Computed values

| crystal | space group | system | theory | WF [eV] |
|---|---|---|---|---|
| Pt2GaSi | P21/m | (001) surface plane, 12.5 Å thin film | WC | 3.9 |
| NbNi2Al | P63/mmc | (10-10) surface plane, 10.4 Å thin film | DFT-HSE06 | 3.9 |
| InAu2Sb | R-3m | (11-20) surface plane, 10.4 Å thin film | optB88-vdW | 4.5 |
| Au2AgSn4 | R-3m | (10-11) surface plane, 11.6 Å thin film | DFT (LDA) | 4.4 |